At the r²SCAN level, Mg3In4Ga (I4/mmm) shows a bulk modulus of 47 GPa.

According to r²SCAN+rVV10, a (131)-oriented surface of barium nickel oxide (BaNiO2) (No. 63) (non-spin-polarized) (remark: may be polar) has a surface energy of 1.29 J/m2.

According to HSE06, scandium indium nitride (Sc4InN3) (No. 194) has a computed band gap of 0.00 eV.

According to G0W0 with spin-orbit coupling, alpha-LaB3O6 has a computed band gap of 8.79 eV.

At the r²SCAN level, a (112)-oriented surface of zirconium antimonide (ZrSb) (No. 63) shows a work function of 3.94 eV.

According to rev-vdW-DF2, BaH2S4 (No. 4) has a formation energy of -0.72 eV/atom.

According to DD-RSH-CAM with spin-orbit coupling, zinc indium gallium oxide (Zn8In3Ga5O20) (No. 160) has a computed band gap of 4.42 eV.

According to HSE06, RbSnGeSiP3 (No. 36) has a computed band gap of 1.83 eV.

At the r²SCAN+rVV10 level, C4N5S3 (No. 14) shows a shear modulus of 12 GPa and a Young's modulus of 30 GPa.

At the r²SCAN level, silver zinc chloride (Ag2ZnCl4) (No. 62) shows a net magnetic moment of 0.00 μB/atom.

At the HSE06, as a correction to r²SCAN+rVV10 level, a (001)-oriented surface of Tl2WOS3 (No. 62) (against: water) shows an ionisation energy by HSE06 of 5.87 eV and an electron affinity by HSE06 of 2.73 eV.

At the HSE06 level, Cs3Li2CuSeS2 (No. 11) shows a computed band gap of 3.13 eV.